{"compound": "Ni₆FeGe", "space_group": "P4/mmm, no. 123", "system": "neutral Ni antisite on the Ge site (Ni(Ge)), 32-atom cell, from the pure elements", "method": "DFT-PBEsol", "ΔE_f [eV]": 1.37}
{"compound": "PdNbGe", "space_group": "P-62m, no. 189", "system": "neutral Pd antisite on the Ge site (Pd(Ge)) (next to 6 Nb and 3 Pd), 27-atom cell, from the pure elements", "method": "SevenNet-l3i5 (machine-learned potential)", "ΔE_f [eV]": 0.99}
{"compound": "Ga₄In₃Sb₇", "space_group": "P1, no. 1", "system": "neutral vacancy on the Ga sublattice (V(Ga)) (site 1 of 4), 28-atom cell, from the pure elements", "method": "DFT (r2SCAN)", "ΔE_f [eV]": 2.38}
{"compound": "Zn₃Cd₂S₃Se₂", "space_group": "Cm, no. 8", "system": "neutral vacancy on the S sublattice (V(S)) (next to 1 Cd and 3 Zn), 30-atom cell, from the pure elements", "method": "vdW-DF3-opt2", "remark": "doubtful: it includes the strain energy of another functional's geometry", "ΔE_f [eV]": 3.15}
{"compound": "Cd₆Se₅Te", "space_group": "Pmm2, no. 25", "system": "neutral vacancy on the Cd sublattice (V(Cd)) (site 4 of 4), 24-atom cell, from the pure elements", "method": "TM", "remark": "doubtful: it includes the strain energy of another functional's geometry", "ΔE_f [eV]": 3.21}
{"compound": "In4GaP2Sb3", "space_group": "P1", "system": "neutral P vacancy (next to 4 In), 30-atom cell, from the pure elements", "method": "MS-B86bl", "remark": "doubtful: it includes the strain energy of another functional's geometry", "ΔE_f [eV]": 2.09}
{"compound": "GaRbF₃", "space_group": "P1, no. 1", "system": "neutral Cu interstitial defect (Cuᵢ), 30-atom cell, from the pure elements", "method": "DFT-PBEsol", "remark": "doubtful: two programs disagree under PBEsol", "ΔE_f [eV]": 2.68}
{"compound": "AgIrCa₂C", "space_group": "P4/mmm, no. 123", "system": "neutral Xe interstitial defect (Xeᵢ), 30-atom cell, from the pure elements", "method": "r²SCAN+SOC", "remark": "doubtful: it includes the strain energy of another functional's geometry", "ΔE_f [eV]": 4.65}